Formula & Space group & System & Functional & Remark & Result \\
\hline
HfTi2N3 & I4/mmm & neutral N interstitial, 30-atom cell & DFT (PBEsol) & - & near-Fermi-level density of states (DOS, window half-width ≈ 0.4 eV) 0.334 states/eV per atom \\
AgPdAl2 & Fm-3m & Si-on-Al substitution, with 12.5% silicon & DFT (PBE) & - & near-Fermi-level density of states (DOS, window half-width ≈ 0.4 eV) 0.252 states/eV per atom \\
YCu & Pm-3m & - & DFT (LDA) & - & near-Fermi-level density of states (DOS, window half-width ≈ 0.4 eV) 0.733 states/eV per atom \\
Sn2SSeTe2 & P3m1 & Cl-on-Te substitution (site 1 of 2), site fraction 1/8 & r2SCAN+rVV10 & - & near-Fermi-level density of states (DOS, window half-width ≈ 0.4 eV) 0.285 states/eV per atom \\
Hf4Ti3N7 & R-3m & O substituting for N (site 1 of 4), 3.57% O & r2SCAN+D3(BJ)-ATM & - & near-Fermi-level density of states (DOS, window half-width ≈ 0.4 eV) 0.338 states/eV per atom \\
Ti4FeCo5Ga2 & Amm2 & - & DFT (PBE) & - & near-Fermi-level density of states (DOS, window half-width ≈ 0.4 eV) 1.243 states/eV per atom; spin polarization near EF -10.58 %; maximum spin magnetic moment on a single atom 1.772 μB; ΔH_mix relative to Ti2Fe3Ga (P63/mmc) and Ti2Co3Ga (P63/mmc) 8.687 meV per atom \\
TaMo2N3 & R32 & - & DFT (PBEsol) & - & near-Fermi-level density of states (DOS, window half-width ≈ 0.4 eV) 0.483 states/eV per atom; Hill shear modulus 204.7 GPa; Young's modulus (Voigt–Reuss–Hill average) 518.7 GPa; maximum zone-centre phonon frequency ω_max of the modelled cell 559.4 cm-1; ΔH_mix relative to MoN (P-6m2) and TaN (P-6m2) -0.515 meV per atom; VRH Poisson's ratio 0.267 \\
Pt3CuAl4 & R3 & - & DFT (r2SCAN) & doubtful & near-Fermi-level density of states (DOS, window half-width ≈ 0.4 eV) 0.211 states/eV per atom \\
C54 TiSi2 & Fddd & - & optB88-vdW & - & near-Fermi-level density of states (DOS, window half-width ≈ 0.4 eV) 0.357 states/eV per atom \\
TaMoS4 & P-6m2 & Nb-on-Mo substitution, doped at 1 in 4, biaxially strained by -1.2% in the (0001) plane & PBE+D3(BJ) & doubtful & near-Fermi-level density of states (DOS, window half-width ≈ 0.4 eV) 0.459 states/eV per atom \\
VTaSe4 & P-6m2 & - & DFT (PBE) & - & near-Fermi-level density of states (DOS, window half-width ≈ 0.4 eV) 0.516 states/eV per atom; spin polarization near EF -12.34 %; maximum spin magnetic moment on a single atom 1.018 μB \\
ZrMoTe4 & P-6m2 & Br-on-Te substitution (next to 3 Mo), with 25% bromine & rev-vdW-DF2 & doubtful & near-Fermi-level density of states (DOS, window half-width ≈ 0.4 eV) 0.906 states/eV per atom \\